Crystal, Space group, Case, experiment, Theory, Result
TmZnAlGe2, P3m1, -, -, r2SCAN, mass per unit volume 6.78 g/cm3; energy above the convex hull of competing phases -32 meV per atom; electronic DOS g(E_F) 0.15 per eV per atom
ScVSi, P4/nmm, -, -, r2SCAN+rVV10, mass per unit volume 4.17 g/cm3; energy above the convex hull of competing phases 7 meV per atom; atomisation energy per atom 5.34 eV atom⁻¹; electronic DOS g(E_F) 0.49 per eV per atom
Sc4ZrO, "C2/m, No. 12", -, -, r2SCAN+rVV10, mass per unit volume 4.04 g/cm3; energy above the convex hull of competing phases 74 meV per atom; atomisation energy per atom 5.31 eV atom⁻¹; electronic DOS g(E_F) 1.05 per eV per atom
Cu2CdGeTeSe3, "Cm, No. 8", -, -, r2SCAN, mass per unit volume 5.75 g/cm3; energy above the convex hull of competing phases 17 meV per atom; atomisation energy per atom 3.18 eV atom⁻¹
ZrVO4, "I4_1/a, No. 88", -, -, r2SCAN+U, mass per unit volume 5.35 g/cm3; energy above the convex hull of competing phases 29 meV per atom
K3OCl, "Pnma, No. 62", -, -, r2SCAN+rVV10, mass per unit volume 2.14 g/cm3; energy above the convex hull of competing phases 24 meV per atom; atomisation energy per atom 3.01 eV atom⁻¹
Ba2GdMoO6, "I4/m, No. 87", -, -, r2SCAN, mass per unit volume 6.86 g/cm3; energy above the convex hull of competing phases -10 meV per atom; atomisation energy per atom 6.10 eV atom⁻¹
Ti8CN7, "Fm-3m, No. 225", nonmagnetic calculation, -, r2SCAN, mass per unit volume 5.36 g/cm3; atomisation energy per atom 6.75 eV atom⁻¹; electronic DOS g(E_F) 0.381 per eV per atom
Sr2ScIrO6, C2/m, -, -, r2SCAN, mass per unit volume 6.64 g/cm3; energy above the convex hull of competing phases -54 meV per atom; atomisation energy per atom 5.82 eV atom⁻¹; electronic DOS g(E_F) 0.29 per eV per atom
LaAs5, "P2_1/m, No. 11", -, -, r2SCAN, mass per unit volume 5.82 g/cm3; energy above the convex hull of competing phases 26 meV per atom; atomisation energy per atom 3.63 eV atom⁻¹
Bi2Ge2Se5, "P-3m1, No. 164", -, -, vdW-DF-cx, mass per unit volume 6.95 g/cm3; energy above the convex hull of competing phases 8 meV per atom
Ag32RhSn7Se32, Cm, -, -, r2SCAN+rVV10, mass per unit volume 6.65 g/cm3; energy above the convex hull of competing phases 53 meV per atom; atomisation energy per atom 3.21 eV atom⁻¹; electronic DOS g(E_F) 0.00 per eV per atom
Mg4Nb2O9, "P-3c1, No. 165", -, -, r2SCAN, mass per unit volume 4.41 g/cm3; energy above the convex hull of competing phases -15 meV per atom; atomisation energy per atom 6.01 eV atom⁻¹
Zr15PoO32, "P1, No. 1", -, -, r2SCAN, mass per unit volume 6.04 g/cm3; energy above the convex hull of competing phases 8 meV per atom; atomisation energy per atom 7.29 eV atom⁻¹
BaMg2Bi2, "P-3m1, No. 164", -, "density = 5.95 g/cm³ (Al2CaSi2 type, X-ray density)", r2SCAN, mass per unit volume 5.85 g/cm3; energy above the convex hull of competing phases -100 meV per atom; atomisation energy per atom 2.80 eV atom⁻¹
ThCu6, "Pnma, No. 62", -, -, r2SCAN, mass per unit volume 9.99 g/cm3; energy above the convex hull of competing phases -28 meV per atom; atomisation energy per atom 4.32 eV atom⁻¹; electronic DOS g(E_F) 0.44 per eV per atom